First-principles data

We ran hybrid DFT (HSE06) on tetragonal C₃H₂O₄ (space group P4₁2₁2) and found that its calculated energy gap is 5.43 eV.
When Mg2NbIr2 (space group Cmmm) is calculated with DFT (r2SCAN), the Bader volume averaged over Mg sites is 10.1 Å^3, the Bader volume averaged over Nb sites is 11.9 Å^3 and the Bader volume averaged over Ir sites is 28.0 Å^3.
When monoclinic MnLaBaN₄ (space group P2₁/m) is calculated with hybrid DFT (HSE06), the calculated direct band gap is 2.17 eV and the calculated E_g (with SOC) is 2.06 eV.
We ran DFT (r2SCAN) on Ta4Co5 (space group I4/mmm) and found that its volume magnetization μ_0M is 0.40 T and its degree of spin polarisation at the Fermi energy is 25 %.
When MgMnAl9 (space group P63/mmc) is calculated with DFT (r2SCAN), the average partial charge on magnesium by Bader partitioning is 1.39 e, the average partial charge on manganese by Bader partitioning is -4.18 e and the average partial charge on aluminum by Bader partitioning is 0.31 e.
We ran DFT (r2SCAN) on monoclinic PtCo₂Zr₈ (space group C2/m) and found that its Bader volume averaged over Zr sites is 18.1 Å^3, its Bader volume averaged over Co sites is 22.5 Å^3 and its Bader volume averaged over Pt sites is 31.2 Å^3.
We ran r2SCAN+U+rVV10 on monoclinic Mo₂KO₂Cl₇ (space group C2/c) and found that its mean atomic volume is 24.9 Å3/atom.
When orthorhombic ReNaRbH₉ (space group Pnma) is calculated with hybrid DFT (HSE06), the calculated direct band gap is 6.64 eV, the calculated E_g (with SOC) is 6.40 eV and the calculated lowest direct bandgap including spin-orbit interaction is 6.42 eV.
When tetragonal Au₂RhY (space group P4/mmm) is calculated with DFT (r2SCAN), the C11 is 207 GPa, the C12 is 97.8 GPa, the C13 is 116 GPa, the C33 is 202 GPa, the C44 is 75.7 GPa and the C66 is 19.1 GPa.
We ran DFT (r2SCAN) on hexagonal Cu₄Ti₃Si₂ (space group P-62m) and found that its bandwidth of hyperbolic dispersion is 0.00 eV and its average interband dielectric loss factor ε″ over the 800–2500 nm band is 34.
When Zr3ZnC2 (space group P63/mmc) is calculated with DFT (r2SCAN), the average interband dielectric loss factor ε″ over the 800–2500 nm band is 34.
We ran DFT (r2SCAN) on tetragonal Pd₁₂CrSb₃ (space group P4/mmm) and found that its N(E_F) including spin-orbit coupling is 0.31 per eV per atom.
When orthorhombic CoNa₅H₈ (space group Cmmm) is calculated with r2SCAN+SOC, the SOC-corrected r2SCAN band gap is 2.51 eV.
When tetragonal Pd₂Zr (space group I4/mmm) is calculated with DFT (r2SCAN), the unscreened Drude plasma energy is 4.49 eV, the minimum principal-axis bare plasma energy ħω_p,min is 3.55 eV, the ħω of the lowest plasmon is 10.68 eV, the percentage of solar radiation absorbed by an opaque slab is 51 %, the luminous transmittance T_lum for a 10 nm thin film is 36 % and the bandwidth of hyperbolic dispersion is 0.00 eV.
We ran r2SCAN+rVV10 on monoclinic C₆H₄BO₂Cl (space group C2/c) and found that its boron electric field gradient (V_zz) is 2.02 ×10²¹ V/m², its B-site field-gradient asymmetry parameter is 0.17, its magnitude of e²qQ/h at the B site is 1.98 MHz, its highest zero-field quadrupole resonance frequency of the B nuclei is 0.994 MHz, its oxygen electric field gradient (V_zz) is 12.9 ×10²¹ V/m² and its O-site field-gradient asymmetry parameter is 0.01.
When monoclinic CsTmP₄O₁₂·6H₂O (space group C2/c) is calculated with DFT (r2SCAN), the m_e* (19° from c*) is 0.53 m_0, the electron effective mass in a direction tilted 19 degrees from the a axis is 0.54 m_0 and the electron effective mass m_e* along the b direction is 0.55 m_0.